Crystal; Symmetry; System; Functional; Remark; Substitution energy E_sub [eV]
Ga₇P₃As₄; R3; selenium-for-arsenic substitution (site 2 of 2), sublattice concentration 1/8; DFT-LDA; doubtful: it includes the strain energy of another functional's geometry; 0.5
Ga₂S₂Te; -; bismuth-for-tellurium substitution in a sheet, sublattice concentration 1/12; HSE06 hybrid DFT; doubtful: it includes the strain energy of another functional's geometry; 0.1
HfCo₄Ag; F4̄3m; rhodium-for-cobalt substitution, sublattice concentration 1/16; PET-OMat-S (machine-learned potential); -; -0.2
Ca₂Ni₄ZnP₃; C222; selenium-for-phosphorus substitution (5-fold site), sublattice concentration 1/9; PET-OMAD-S (machine-learned potential); -; 0.1
hcp aluminum; -; substitutional lithium, sublattice concentration 1/36; PET-OMat-S (machine-learned potential); -; -0.3
Ge₇C; Pmm2; manganese-for-germanium substitution (site 1 of 5), sublattice concentration 1/56; BEEF-vdW; doubtful: it includes the strain energy of another functional's geometry; 1.1
In₇P₂As₂Sb₃; Cm; carbon-for-arsenic substitution (site 2 of 2), sublattice concentration 1/6; DFT (PBEsol); -; 3.2
Hg₃Se₂Cl₂; I2₁3; bismuth-for-selenium substitution, sublattice concentration 1/8; PBEsol+D3(BJ); doubtful: it includes the strain energy of another functional's geometry; 1.9
ordered Hf₀.₇₅Zr₀.₂₅Se₀.₇₅Te₁.₂₅; P3m1; chlorine-for-tellurium substitution (site 1 of 5), sublattice concentration 1/20; optB88-vdW; doubtful: it includes the strain energy of another functional's geometry; -1.3
LN-type zinc metatitanate; -; indium-for-titanium substitution, sublattice concentration 1/14; HSE06 hybrid DFT; doubtful: it includes the strain energy of another functional's geometry; 7.8
Ni3Sn-type Ti₃In; -; tantalum-for-titanium substitution, sublattice concentration 1/18; PET-OMat-S (machine-learned potential); -; 0.4
AgAlTe2; I-42d; Rh substituting for Al, 1 in 8; r2SCAN meta-GGA; -; 2.3
cubic Laves phase NbCo₂; -; iridium-for-niobium substitution, sublattice concentration 1/8; DFT (PBEsol); -; -0.3
YRh2PtB; P2/m; Zr substituting for Y, 1 in 6; DFT (PBEsol); -; 0.8
ZrRhP; Pnma; Fe substituting for Rh, 1 in 8; DFT (PBEsol); -; 0.7
Y6PtIn2; P-62m; Pb substituting for In, 1 in 6; mBEEF; -; -0.4
Cs₄HClBr₂; P2/m; iodine-for-chlorine substitution, sublattice concentration 1/4; DFT-LDA; doubtful: it includes the strain energy of another functional's geometry; 0.9
Cu2ZnSnS4; I-4; Rh substituting for Sn, 1 in 4; r2SCAN meta-GGA; -; 1.2
ordered YSc₁.₅Al₀.₅N₃; C2; gallium-for-scandium substitution (site 2 of 3), sublattice concentration 1/9; r2SCAN meta-GGA; -; 4.0
Mg3Cu2Zn2P4; P-3m1; Al substituting for Zn, 1 in 8; r2SCAN meta-GGA; -; 0.4
NbCrPt₆; P4/mmm; iron-for-chromium substitution, sublattice concentration 1/4; r2SCAN meta-GGA; -; 0.3
BeZnGe₂N₄; I4̄; gallium-for-germanium substitution (site 2 of 2), sublattice concentration 1/10; PBEsol+D3; doubtful: it includes the strain energy of another functional's geometry; 1.3
SnGe11; P-4m2; Al substituting for Ge (site 1 of 6), 1 in 44; SevenNet-0 (machine-learned potential); -; 0.0
chalcopyrite cadmium germanium arsenide; I4̄2d; gallium-for-germanium substitution, sublattice concentration 1/8; MACE-MPA-0+D3(BJ) (machine-learned potential); -; -0.4
L12 TiRh₃; -; platinum-for-titanium substitution, sublattice concentration 1/8; SevenNet-0 (machine-learned potential); -; 2.9
Cu2B2SSe3; C2; Zn substituting for Cu, 1 in 8; PET-OMat-S (machine-learned potential); -; 0.5
Ca2TaPt3Ge4; C222; Sb substituting for Ge (site 3 of 3), 1 in 12; r2SCAN+SOC; doubtful: it includes the strain energy of another functional's geometry; 0.2
Y₅ZrN₆; C2/m; boron-for-nitrogen substitution (site 1 of 2), sublattice concentration 1/18; optPBE-vdW; -; 4.5
InGaS3; P61; Cl substituting for S (site 2 of 3), 1 in 18; r2SCAN meta-GGA; -; 0.6
Ruddlesden–Popper Ba₃Sn₂O₇; -; bismuth-for-tin substitution, sublattice concentration 1/4; HSE06 hybrid DFT; -; 3.0
tin monosulfide (SnS); P2₁/m; phosphorus-for-sulfur substitution, sublattice concentration 1/16; r2SCAN+rVV10; -; 1.7
Si₇GeSn₆; Imm2; bismuth-for-tin substitution (site 6 of 6), sublattice concentration 1/12; MACE-MPA-0 (machine-learned potential); -; 0.8